DFT results

Within r2SCAN+rVV10, the reaction N-H* + SiH2(NEt2)2 → N-SiH2(NEt2)* + HNEt2 (first ligand exchange) on (101)-oriented alpha-cristobalite SiO2 with a surface concentration of 4.9 NH2/nm2 (1.63 nm² cell) (remark: not checked against measurements; the surface is metastable, as it has a lower form) is found to have an adsorption energy E_ads of the reactant (negative = exothermic) of -0.93 eV, a final-state energy with the by-product desorbed, referenced to the isolated reactants of -0.41 eV, a ΔE_rxn (separated reactants → separated products, best site found) of -0.56 eV, a ΔE (separated reactants → adsorbed products, before desorption) of -0.79 eV and an energy required to desorb the gaseous product of 0.38 eV.